{"compound": "HfCpCl3 adsorbed on Hf/N-terminated HfN(100)", "method": "rev-vdW-DF2", "ΔZPE of adsorption [eV]": 0.01, "net charge of the adsorbed species by Bader analysis [e]": -0.96, "work function change upon adsorption at one adsorbate per 1.03 nm² [eV]": 0.45, "highest harmonic wavenumber of the adsorbate [cm^-1]": 3157}
{"compound": "CH3CHCHC(CH3)O adsorbed on Al/Cu-terminated η2-CuAl(001) (axes b < c < a)", "method": "rev-vdW-DF2", "ΔZPE of adsorption [eV]": 0.02, "net charge of the adsorbed species by Bader analysis [e]": -1.55, "work function change upon adsorption at one adsorbate per 1.23 nm² [eV]": -0.19, "highest harmonic wavenumber of the adsorbate [cm^-1]": 3032}
{"compound": "CHCCCH* on Ir(100)", "method": "rev-vdW-DF2", "ΔZPE of adsorption [eV]": 0.05, "net charge of the adsorbed species by Bader analysis [e]": -0.56, "work function change upon adsorption at one adsorbate per 1.19 nm² [eV]": -0.56, "highest harmonic wavenumber of the adsorbate [cm^-1]": 3017}